First-principles data

Crystal & Symmetry & Case & Theory & Remark & Result & measured \\
\hline
tetragonal Ag2 Hg1 Si1 Te4 & I-42m, tetragonal & (100) face, 15.7 Å film & HSEsol & - & electron affinity χ 4.7 eV & - \\
Cd1 Te2 Zn1 & - & (110) slab, about 9 Å thick, with S for the outermost Te & revPBE & - & VBM depth below vacuum 5.4 eV & - \\
trigonal Mo2 S1 Te3 & P3m1, trigonal & neutral V_{S}, 24-atom cell & PBEsol & doubtful & net magnetic moment of the simulation cell (spin only) 0.126 μB; maximum site-projected spin moment 0.042 μB & - \\
cubic BeTe (beryllium telluride) & F-43m, cubic & (110) face, 13.9 Å film & HSE06@PBE & - & calculated minimum direct energy gap 2.817 eV & bulk BeTe (F-43m): smallest direct gap 4.1 eV (298 K) \\
cubic cadmium selenide & F-43m, cubic & (110) face, 13.2 Å film & GLLB-SC & - & calculated Eg 2.1 eV & bulk CdSe (sphalerite, F-43m): band gap 1.7 eV (300 K, direct) \\
cubic potassium manganese fluoride & - & Sr_{K}, 1 in 8 & PBEsol & - & lattice parameter along the a axis 4.199 angstrom; mean distance between the dopant and its 12 nearest neighbours 2.779 angstrom; lattice volume change on a per-atom basis 1.232 % & - \\
γ-stannous fluoride & - & In_{Sn}, 1 in 8 & rSCAN & - & net magnetic moment of the simulation cell (spin only) 1 μB; maximum site-projected spin moment 0.452 μB & - \\
cubic Laves phase ScAl2 & - & - & PBE & - & density of states within about 0.4 eV of the Fermi energy 0.541 states/eV per atom & - \\
hexagonal Hf1 N2 Zr1 & P-6m2, hexagonal & - & LDA & - & bulk modulus K 290 GPa & - \\
orthorhombic Co1 Ge1 Ni1 Si1 & Pmc2_1, orthorhombic & (010) face, 5.8 Å film & PBEsol & - & vacuum work function 4.4 eV & - \\
tetragonal Co1 Nb1 Ni1 Si2 & I-4m2, tetragonal & (100) face, 3.6 Å film & PBE & - & density of states within about 0.2 eV of the Fermi energy 1.144 states/eV per atom & - \\
CdZnF4 & Cmmm & - & PBEsol & - & volume per atom 13 Å³/atom & - \\